DFT results

## HfB2 (#191), Re_i migration
r2SCAN meta-GGA results
remark: not checked against measurements; may not be converged with the cell's size
solution energy at the highest saddle (against bulk Re): 15.01 eV

## TaN (P-62m), In migration by the interstitial mechanism
r2SCAN meta-GGA results
remark: not checked against measurements; may not be converged with the cell's size
solution energy at the highest saddle (against bulk In): 14.88 eV

## WSi2 (I4/mmm), V migration by the interstitial mechanism
optB86b-vdW on r2SCAN geometries results
remark: not checked against measurements; may not be converged with the cell's size
solution energy at the highest saddle (against bulk V): 7.11 eV

## W (#223), Li_i migration
PBEsol on r2SCAN geometries results
remark: not checked against measurements
solution energy at the highest saddle (against bulk Li): 5.56 eV

## Hf (#194), Ir_i migration
RPBE on r2SCAN geometries results
remark: not checked against measurements; a lower path may be missing
solution energy at the highest saddle (against bulk Ir): 1.21 eV

## TiB2 (P6/mmm), Au migration by the interstitial mechanism
PBEsol on r2SCAN geometries results
remark: not checked against measurements; may not be converged with the cell's size
solution energy at the highest saddle (against bulk Au): 14.11 eV

## Ta (#229), Fe_i migration
r2SCAN meta-GGA results
remark: not checked against measurements
solution energy at the highest saddle (against bulk Fe): 3.25 eV